Calculations on LaGa2Si2 [P-3m1] (with the lattice vectors of LaAl2Si2) with r²SCAN yield an average distance from each atom to its closest neighbor of 2.622 Å and an average distance from the Ga site to its 4 nearest neighbors of 2.506 Å.

With r²SCAN, we obtain for USi3 [Pm-3m] (+1.5% biaxial strain in the (001) plane, other dimensions held) an average distance from each atom to its closest neighbor of 2.855 Å, a minimum first-shell coordination distance d_min of U of 2.855 Å and a distance from U to its farthest first-shell neighbor of 2.876 Å.

Calculations on RbPrS2 [R-3m] (+1.5% biaxial (0001) strain at constant perpendicular cell length) with PBEsol yield an average distance from each atom to its closest neighbor of 2.967 Å, a minimum first-shell coordination distance d_min of Pr of 2.836 Å and a distance from Pr to its farthest first-shell neighbor of 2.836 Å.

With PBEsol, we obtain for scandium orthotantalate [Cmmm] (+2% [010] uniaxial strain, lateral dimensions fixed) an average distance from each atom to its closest neighbor of 2.001 Å, a minimum first-shell coordination distance d_min of Sc of 2.071 Å and a distance from Sc to its farthest first-shell neighbor of 2.201 Å.

With PBEsol, we obtain for Ta2Nb4FeIr [Pm] (with the lattice vectors of Ta2V4FeIr) an average distance from each atom to its closest neighbor of 2.450 Å and an average distance from the Nb site to its 14 nearest neighbors of 2.800 Å.

Calculations on PbMnZnF6 [P312] (with the lattice vectors of BaMnZnF6) with HSE06 yield an average distance from each atom to its closest neighbor of 2.139 Å and an average distance from the Pb site to its 6 nearest neighbors of 2.565 Å.

With PBEsol, we obtain for L12 CoPt3 (+1% [001] uniaxial strain, lateral dimensions fixed) an average distance from each atom to its closest neighbor of 2.707 Å, a minimum first-shell coordination distance d_min of Co of 2.707 Å and a distance from Co to its farthest first-shell neighbor of 2.721 Å.

Calculations on Ta2Fe3Co [R-3m] (++− spin pattern) with PBEsol yield an average distance from each atom to its closest neighbor of 2.484 Å.

Calculations on HgF2 [P42/mnm] with PBEsol (remark: doubtful) yield an average distance from each atom to its closest neighbor of 2.280 Å.

Calculations on In2Ga4AsPSb4 [Cm] (with the lattice vectors of In2Al4AsPSb4) with r²SCAN yield an average distance from each atom to its closest neighbor of 2.604 Å and an average distance from the Ga site to its 4 nearest neighbors of 2.624 Å.

Calculations on Zr2N2Te [Immm] (+3% biaxial strain in the (001) plane, other dimensions held) with HSE06 yield an average distance from each atom to its closest neighbor of 2.350 Å, a minimum first-shell coordination distance d_min of Te of 3.050 Å and a distance from Te to its farthest first-shell neighbor of 3.050 Å.

With r2SCAN+rVV10, we obtain for NbSn4S8Se2 [P3m1] (+4.5% shear strain between [11-20] and [0001]) an average distance from each atom to its closest neighbor of 2.564 Å, a minimum first-shell coordination distance d_min of Se of 2.638 Å and a distance from Se to its farthest first-shell neighbor of 2.667 Å.

Calculations on RhSn2 [Pnma] (+5.4% [001]/[100] shear strain) with r²SCAN yield an average distance from each atom to its closest neighbor of 2.728 Å, a minimum first-shell coordination distance d_min of Sn of 2.696 Å and a distance from Sn to its farthest first-shell neighbor of 3.632 Å.

Calculations on Co3PtCu2 [Amm2] (with the lattice vectors of Co3NiCu2) with PBEsol yield an average distance from each atom to its closest neighbor of 2.393 Å and an average distance from the Pt site to its 12 nearest neighbors of 2.515 Å.

Calculations on Cr13CoIr2 [P4/mmm] (on the lattice of Fe13CoIr2) with PBEsol (remark: doubtful) yield an average distance from each atom to its closest neighbor of 2.428 Å and an average distance from the Cr site to its first coordination shell of 2.585 Å.

Calculations on Ca2NiCd3Ga4 [P-4m2] (on the lattice of Ca2NiAu3Ga4) with r²SCAN yield an average distance from each atom to its closest neighbor of 2.671 Å and an average distance from the Cd site to its first coordination shell of 2.578 Å.

Calculations on 2H-niobium(IV) selenide [P63/mmc] with r2SCAN+D3(BJ) yield an average distance from each atom to its closest neighbor of 2.597 Å and a minimum distance from Nb to any other atom of 2.597 Å.

Calculations on CaRhO [P42/mmc] (on the lattice of CaRhN) with r²SCAN yield an average distance from each atom to its closest neighbor of 2.097 Å and an average distance from the O site to its 2 nearest neighbors of 1.867 Å.

With r²SCAN, we obtain for Pb2FeBiO6 [Fm-3m] (on the lattice of Ba2FeBiO6) an average distance from each atom to its closest neighbor of 2.142 Å and an average distance from the Pb site to its 12 nearest neighbors of 2.938 Å.

With r²SCAN, we obtain for Ta4CrC4 [I4/m] (with the lattice vectors of Ta4NbC4) an average distance from each atom to its closest neighbor of 2.085 Å and an average distance from the Cr site to its 4 nearest neighbors of 2.183 Å.

With r²SCAN, we obtain for SrPdSn2 [Pnma] (with the lattice vectors of BaPdSn2) an average distance from each atom to its closest neighbor of 2.916 Å and an average distance from the Sr site to its 17 nearest neighbors of 3.734 Å.

Calculations on Fe2AlB2 MAB phase (+1.8% [100]/[001] shear strain) with PBEsol yield an average distance from each atom to its closest neighbor of 1.990 Å, a minimum first-shell coordination distance d_min of B of 1.743 Å and a distance from B to its farthest first-shell neighbor of 1.743 Å.

With PBEsol, we obtain for LiZrCoSi [F-43m] (with the lattice vectors of LiZrIrSi) an average distance from each atom to its closest neighbor of 2.665 Å and an average distance from the Co site to its 8 nearest neighbors of 2.665 Å.

Calculations on ordered Ga0.5Al0.5N [Cm] (+1.5% biaxial (100) strain at constant perpendicular cell length) with r²SCAN yield an average distance from each atom to its closest neighbor of 1.923 Å, a minimum first-shell coordination distance d_min of Al of 1.903 Å and a distance from Al to its farthest first-shell neighbor of 1.922 Å.